With LDA on r2SCAN+rVV10 geometries, we obtain for an unsupported (101) nanosheet comprising 8 cationic layers of orthorhombic Pca21-HfO2 (polar axis c, in-plane lattice relaxed, with areas as cut, with 1 × (OH⁻ added on the positive face and H⁺ added on the negative face) per 36 Å² cell) (remark: not checked against measurements) a γ_surf (mean of both faces, relative to the crystal and free H2O at 0 K) of 1.28 J/m², a relative energy ΔE taking the bulk m-phase (P21/c) and isolated H2O at 0 K as zero of 411.5 meV per cation and a bulk energy of the parent phase with respect to monoclinic P21/c bulk of 48.6 meV per cation.

With LDA on r2SCAN+rVV10 geometries, we obtain for a freestanding Hf0.5Zr0.5O2 membrane with (001) faces and 8 cation layers, derived from the monoclinic P21/c polymorph (clean slab, Hf planes alternating with Zr planes, in-plane lattice optimized, areas referred to the as-cut slab) (remark: not checked against measurements) a γ_surf (mean of both faces) of 1.73 J/m², an E − E(bulk monoclinic P21/c) of 359.9 meV per cation, a bulk energy of the parent phase with respect to monoclinic P21/c bulk of 0.3 meV per cation and a vacuum-level difference ΔE_vac between the two sides (absolute value) of 0.16 eV.